First-principles data

MACE-MPA-0 (machine-learned potential) gives Se substituting for S (5-fold site) in Ba2CuHgS4 (P4/mmm) (1 in 16) a substitution energy of -0.08 eV.
PBEsol predicts that a substitutional tungsten impurity at the tantalum site in tantalum pentoxide (Ta2O5) (No. 65) (1 in 8) has a substitution energy of 3.09 eV.
PBEsol gives a substitutional magnesium impurity at the gallium site (site 1 of 2) in ordered In0.2Ga0.4Al0.4As (No. 8) (1 in 6) (remark: doubtful) a substitution energy of 0.22 eV.
PBEsol predicts that a substitutional arsenic impurity at the sulfur site (site 1 of 2) in Ge6S2SeTe3 (No. 1) (1 in 4) has a substitution energy of 0.73 eV.